First-principles data

amorphous HfO2 with 6.7 OH per nm², reaction Ru(tmm)(CO)3 → Ru(tmm)(CO)2* + CO (Ru(tmm)(CO)3 = tricarbonyl(trimethylenemethane)ruthenium) at a full inhibitor layer of (dimethylamino)trimethylsilane (bound by SiMe3(NMe2) + H* → SiC3H9* + C2H7N; 2.5 per nm²), 1.19 nm² cell, gas at 10 Pa; transition-state theory on rev-vdW-DF2//r2SCAN+rVV10 (remark: not checked against measurements; a higher saddle may lie on the way; an unconfirmed saddle; one patch of a glass that a learned potential made; the separated products may be too high; with estimated vibrations); log10 of the net rate per site in s⁻¹, ignoring competing reactions (150 °C): -30.6; log10 of the net rate per site in s⁻¹, ignoring competing reactions (250 °C): -24.9; log10 of the net rate per site in s⁻¹, ignoring competing reactions (350 °C): -20.9
rhombohedral GaInO4Zn (R3m, No. 160), Ir substituting for Ga (IrGa), each chemical potential set to the energy per atom of the pure element; r2SCAN with HSE06 band edges (remark: not checked against measurements); formation energy with Fermi level in mid gap: 5.44 eV; most stable charge with Fermi level in mid gap: 1 e
organosilicate glass (SiCOH) with 25% of its bridges as Si-CH2-Si (Si32C16O48H32 model), one Cl2 molecule; transition-state theory on rev-vdW-DF2 on r2SCAN+rVV10 geometries (remark: not checked against measurements; the glass is a bond-switching model; for the intact gas, which may also react with the glass; may be too low, as a cell with no path isn't counted; uncertain by an order of magnitude or more; a real film may be far more permeable; in some cells one of the path's saddles is unconfirmed, so the barrier may be too low); log10 of the permeability in mol/(m s Pa) (dilute gas, 200 °C, median over 2 cells): -41.1; log10 of the permeability in mol/(m s Pa) (dilute gas, 400 °C, median over 2 cells): -33.6
F-covered α-cristobalite SiO2(101), 4.9 F per nm², ligand transfer F* + SiCl3(CH3) → Cl* + SiFCl2(CH3), which hands Cl to a top Si atom (originally bonded to 3 O and 1 F), simulation cell with a 1.63 nm² cross-section parallel to the surface; r2SCAN+rVV10; Cl-Si distance at the transition state (a bond that the reaction forms): 2.39 Å; Si-F distance at the transition state (a bond that the reaction forms): 1.89 Å; Si-Cl distance at the transition state (a bond that the reaction breaks): 2.43 Å; F-Si distance at the transition state (a bond that the reaction breaks): 1.75 Å; lower bound on the transition state's imaginary frequency: 117 cm-1
amorphous-phase In2O3, O atom (bonded to 3 In; 3.38 Å from the defect) at interstitial H (charge -1; as a hydroxyl; nearest metals In at 2.6 Å, In at 2.7 Å, In at 3.0 Å, In at 3.1 Å and In at 3.2 Å); r2SCAN (remark: such values missed their lab check; a learned potential made the glass; it may ionize in a larger cell; metals trap two of the electrons, and in HSE06 such forms are almost never as stable as charge +1; includes a lasting rearrangement of the glass); quadrupole coupling C_Q of ¹⁷O: 5.23 MHz; field-gradient asymmetry η: 0.48
clean NiSi(010) surface (indexed in Pnma with b as the shortest axis), surface Si atom (bonded to 4 Ni and Si, and to Si of the adsorbate; 0.2 Å above the adsorbate-free surface's top heavy atom) beside reacted SiMe3Cl (split into C3H9Si (on Si) and Cl (on Si)), coverage 0.89 × 10¹⁴ cm⁻²; PBEsol ΔSCF on r2SCAN+rVV10 geometries (remark: its lab check passed, but had no case like this; the thin slab distorts; the surface is metastable, as it has a lower form; other products may be lower); core-level Si 2p3/2 binding energy (from the Fermi level, calibrated to one measured line): 99.13 eV; core-level Si 2p3/2 binding-energy shift (relative to the substrate's own line): -0.64 eV
the reaction NBN* → BN* + N* on Ru(10-15); r2SCAN+rVV10//rev-vdW-DF2 (remark: not checked against measurements); reaction energy (each species adsorbed separately): -0.72 eV
AlCl adsorbed on Al-terminated θ-CuAl2(001); optB88-vdW//rev-vdW-DF2 (remark: the same calculation in rev-vdW-DF2 missed its lab check on binding energies); harmonic free energy of adsorption at 10 Pa (200 °C): -0.45 eV; harmonic free energy of adsorption at 10 Pa (300 °C): -0.21 eV; harmonic free energy of adsorption at 10 Pa (400 °C): 0.02 eV
Si(100)-(2×1), with one Cl on each dimer atom, reaction PH2(tBu) → PH(tBu)* + H* (opening one of the surface's Si-Si bonds; PH2(tBu) = (tert-butyl)phosphine), 1.18 nm² cell; optB88-vdW//r2SCAN+rVV10 (remark: not checked against measurements); reaction energy (from the separated reactants to the adsorbed products): 0.25 eV
gaseous AlH(NEt2), name: (diethylamido)hydridoaluminium; B2GP-PLYP-D3(BJ)//ωB97X-D3(BJ) (remark: not checked against measurements); vertical ionization energy: 7.22 eV; adiabatic ionization energy: 6.07 eV; vertical electron affinity: 0.47 eV; adiabatic electron affinity: 0.98 eV; anion vertical detachment energy: 1.26 eV
amorphous Si3N4 with 4.3×10¹⁴ cm⁻² NH2 and 4.3×10¹⁴ cm⁻² NH, reaction Zr(NMe2)4 → ZrC8H24N4* (in which the surface's N-Si bond parts; Zr(NMe2)4 = tetrakis(dimethylamido)zirconium), cell footprint 1.16 nm²; r2SCAN+rVV10 (remark: one patch of a glass that a learned potential made; the slab has a lower form); N-Si distance at the transition state (a bond that the reaction forms): 2.49 Å; N-Si distance at the transition state (a bond that the reaction breaks): 2.26 Å; lower bound on the transition state's imaginary frequency: 220 cm-1
the reaction CH3CHC(O)CCHC* → CH2CHC(O)CCHC* + H* on Mo(110); r2SCAN+rVV10//rev-vdW-DF2 (remark: not checked against measurements); reaction energy (each species adsorbed separately): -0.71 eV
wurtzite-type AlN with strontium substituted on 8.33% and germanium on 8.33% of the cation sites, fully relaxed, single Al40Sr4Ge4N48 SQS, single domain; r2SCAN+rVV10 (remark: not checked against measurements); piezoelectric constant e33: 1.32 C/m²; piezoelectric constant e31: -0.44 C/m²; piezoelectric constant e15: -0.40 C/m²; piezoelectric constant e31,f of a clamped film: -0.86 C/m²
m-Hf0.5Zr0.5O2 (-101) slab in vacuum (P21/c, 8 cation layers), strained -1.5% along both in-plane axes, Hf and Zr on alternating atomic planes, nothing adsorbed; one-shot HSE06 on r2SCAN+rVV10 orbitals and geometries (remark: this method missed its lab check; the k-mesh can miss a band edge); ionisation energy (from the bulk band edge, mean of both faces): 7.54 eV
C interstitial near SiO2 on polar-face 4H-SiC, 0.9 Å from the C-face 4H-SiC (000-1) interface (interface 2) into the amorphous SiO2, (2 O + 1 Si) bonded at q = +1, (2 O + 2 Si) bonded at q = -2; HISS (remark: one site in one model; includes a wider rearrangement of the stack; the defect moves or rebonds away from this site; not converged with the cell's size; its depth differs with its charge; the same calculation in HSE06 missed its lab check); effective correlation energy U (charge -1): 0.68 eV
clean (2×2)-reconstructed GaAs(111)A surface, reaction SiH4(g) → SiH3* + H* (dissociative adsorption; SiH3 goes to the As atom and H to the Ga atom) at two bonded surface atoms (bare Ga and bare As), cell cross-section 1.66 nm² parallel to the surface; HSE06-D3(BJ)//r2SCAN+rVV10 (remark: not checked against measurements); adsorption energy before reaction (negative if bound): -0.33 eV; reaction energy (from the separated reactants to the product): -0.12 eV
the gas-phase ion-pair formation e⁻ + Ni(PF3)2 → Ni(PF3)⁺ + PF3⁻ + e⁻; r2SCAN-D4//ωB97X-D3(BJ) (remark: not checked against measurements; the double hybrid and the other functionals disagree); thermochemical threshold energy at 0 K: 9.78 eV
cubic Nb (Im-3m, No. 229), Cu diffusing by the vacancy mechanism, substituting for Nb, as a complex with a vacant Nb site; r2SCAN (remark: this method missed its lab check on differences between solutes); activation energy of diffusion with equilibrium vacancies: 3.59 eV; activation energy of diffusion at a fixed vacancy concentration: 0.80 eV